First-principles data

| Crystal | Case | Functional | Remark | Quadrupole coupling C_Q of ⁶⁷Zn [MHz] |
|---|---|---|---|---|
| a-InGaZnO4 cooled at a rate of 270 × 10¹² K/s | Zn atom (bonded to 4 O at 1.87 to 2.12 Å), defect-free quenched configuration #5 | r²SCAN with semicore states | such values missed their lab check; a learned potential made the glass | 31.4 |